Calculated properties

We ran r²SCAN on an O atom (bonded to 2 In and 2 Zn; 3.19 Å from the defect) at an O vacancy (charge +2; the missing O was bonded to 2 Ga and 1 Zn; nearest metals Ga at 2.3 Å, Zn at 2.6 Å, Ga at 3.0 Å, Ga at 3.4 Å and Zn at 3.4 Å) in InGaZnO4 in the amorphous phase (remark: such values missed their lab check; a learned potential made the glass) and found that its nuclear quadrupole coupling constant C_Q of ¹⁷O is 1.95 MHz and its EFG asymmetry parameter η is 0.76.